Calculated properties

* hydroxylated α-cristobalite SiO2(101) (single silanols, 4.9 OH/nm²), reaction O-Al(OH)(OiPr)* + H2O → O-Al(OH)2* + iPrOH (co-reactant's ligand exchange; following O-H* + AlMe2(OiPr) → O-AlMe(OiPr)* + CH4 and then O-AlMe(OiPr)* + H2O → O-Al(OH)(OiPr)* + CH4; the grafted Al is bonded to one O and one OH of the surface), calculated in a cell of 1.63 square nanometers: transition-state theory on RPBE//r2SCAN+rVV10 (remark: r2SCAN+rVV10 missed its lab check on barriers; the products lie above the transition state) log10 of the first-order rate constant in s⁻¹ for barrier crossing from the adsorbed state at 100 °C 10.9, log10 of the first-order rate constant in s⁻¹ for barrier crossing from the adsorbed state at 200 °C 11.3, log10 of the first-order rate constant in s⁻¹ for barrier crossing from the adsorbed state at 300 °C 11.5, log10 of the first-order rate constant in s⁻¹ for barrier crossing from the adsorbed state at 400 °C 11.7
* otherwise H-covered Si(110), reaction SnH3* + H* → SnH2* + H2(g) (elimination from an adsorbed fragment; the group's H leaves with the other site's H) at two bonded surface atoms (Si-SnH3 and Si-H), 1.25 nm² cell: transition-state theory on r2SCAN+rVV10 (remark: not checked against measurements) log_10 of the elementary rate constant k in s⁻¹ for passage over the barrier at T = 400 °C -1.1, log_10 of the elementary rate constant k in s⁻¹ for passage over the barrier at T = 600 °C 2.2, log_10 of the elementary rate constant k in s⁻¹ for passage over the barrier at T = 800 °C 4.3, log_10 of the elementary rate constant k in s⁻¹ for passage over the barrier at T = 1000 °C 5.8
* β-Si3N4(0001) with 6.0 NH2 and 6.0 NH per nm², reaction N-H* + SiH2(NMe2)2 → N-SiH2(NMe2)* + HNMe2 (first ligand exchange), 1.50 nm² cell: transition-state theory on HSE06-D3(BJ)//r2SCAN+rVV10 with a ωB97M-V cluster correction (remark: r2SCAN+rVV10 missed its lab check on barriers; a higher saddle may lie on the way) log10 of the first-order rate constant in s⁻¹ for barrier crossing from the adsorbed state at 100 °C -5.3, log10 of the first-order rate constant in s⁻¹ for barrier crossing from the adsorbed state at 200 °C -1.8, log10 of the first-order rate constant in s⁻¹ for barrier crossing from the adsorbed state at 300 °C 0.4, log10 of the first-order rate constant in s⁻¹ for barrier crossing from the adsorbed state at 400 °C 2.0
* Ge(111) with a single hydrogen atom chemisorbed on each first-layer germanium atom, etch step (*Ge)SiHF2 → *GeH + SiF2(g) (SiF2 leaving), computational cell spanning 1.25 nm² in the surface plane: transition-state theory on HSE06-D3(BJ)//r2SCAN+rVV10 with a CCSD(T) cluster correction (remark: r2SCAN+rVV10 missed its lab check on barriers) log10 rate constant for passage through the transition state (s⁻¹, T = 25 °C) -30.7, log10 rate constant for passage through the transition state (s⁻¹, T = 250 °C) -11.9, log10 rate constant for passage through the transition state (s⁻¹, T = 600 °C) -1.9